According to HSE06+D3(BJ), monoclinic Hf₂TaS₅Te [Cm] (remark: doubtful: it includes the strain energy of another functional's geometry) has a formation energy of -1.47 eV atom⁻¹.
According to optPBE-vdW, SrNi2Ga2 [Fddd] (remark: doubtful: it includes the strain energy of another functional's geometry) has a formation energy of -0.43 eV atom⁻¹.
According to MACE-MPA-0 (machine-learned potential), orthorhombic BeHg₂Te₃ [Cmc2₁] has a formation energy of -0.23 eV atom⁻¹.
According to PET-MAD-S 1.6 (machine-learned potential), orthorhombic RaSrCdSb₂ [Cmc2₁] has a formation energy of -1.02 eV atom⁻¹.
At the rev-vdW-DF2 level, a nanosheet of monoclinic ordered GaSe₀.₇₅S₀.₂₅ [Cm] (1 layer) shows a formation energy of -0.56 eV atom⁻¹.
At the DFT-r2SCAN level, Nb2Al3 [C2/m] shows a formation energy of -0.34 eV atom⁻¹.
At the DFT-PBEsol level, rhombohedral TaSi₆C₇ [R3m] shows a formation energy of -0.15 eV atom⁻¹.
According to DFT-HSE06, rhombohedral Sn₃P₄ [R3̄m] (remark: doubtful: it includes the strain energy of another functional's geometry) has a formation energy of 0.07 eV atom⁻¹.
At the DFT-PBEsol level, monoclinic FeSeS [P2₁/c] shows a formation energy of -0.59 eV atom⁻¹.
At the rev-vdW-DF2 level, a nanosheet of monoclinic ordered MoSe₁.₅Te₀.₅ [P2/m] (1 layer) shows a formation energy of -0.48 eV atom⁻¹.
At the DFT-PBEsol level, orthorhombic BiSeCl [Pnma] shows a formation energy of -0.67 eV atom⁻¹.
At the MACE-MPA-0 (machine-learned potential) level, V7Pt [I4/mmm] shows a formation energy of -0.21 eV atom⁻¹.